Computed values

Calculations on Al in place of Hf paired with a vacancy of O at the 180° domain wall on (100) in polar orthorhombic (Pca21) Hf0.5Zr0.5O2 (with the tetragonal pattern reversed and the polar layers in register, cations ordered in planes that alternate along c, charge +1, defect at (0, 0, 0) and (0.25, -0.25, -0.25) of the non-polar parent's cell, 3-fold O site, one defect per 51 Å² of wall) with LDA on r²SCAN+rVV10 geometries (remark: not checked against measurements; the defect partly reverses its neighbours; the defect changes its form as the wall passes; a layer can be half reversed, so the wall's places are only nominal; the wall slides freely from some places; the wall is held partway through a step, so it depends on the defects' spacing; uncorrected for its images' field, which can attract the wall) yield an Eb to the domain wall (positive if attractive) of 1.069 eV. Calculations on Li diffusion via vacancies in hexagonal WC (tungsten carbide) (space group No. 187) (substituting for W, as a complex with a vacant W site) with r2SCAN yield a Q_Bader(Li), lowest-energy state of 0.86 e, a m_Li, lowest-energy state of 0.0 μB, a defect relaxation volume in the ground state of -3.1 Å³, a d_min(Li-C) in the lowest-energy configuration of 2.22 Å and a d_min(Li-W) in the lowest-energy configuration of 2.76 Å.